Simulation summary

According to HSE06 on r2SCAN geometries, a Ga atom (bonded to 5 O; 2.07 Å from the defect) at an O vacancy holding two H (charge 0; as two H on metals; the missing O was bonded to 3 Ga; nearest metals Ga at 1.6 Å, Ga at 2.1 Å, Ga at 2.8 Å, Ga at 2.9 Å and Zn at 3.3 Å) in amorphous InGaZnO4 quenched at 3 K/ps (remark: such values missed their lab check; a learned potential made the glass; includes a lasting rearrangement of the glass) has a C_Q(⁷¹Ga) of 22.3 MHz.